DFT results

B1 scandium monoselenide by optB88-vdW (remark: without LO-TO splitting) -> highest zone-center phonon 233 cm⁻¹
CaPd2AsP3 (#44) by DFT-r2SCAN (remark: without LO-TO splitting) -> highest zone-center phonon 505 cm⁻¹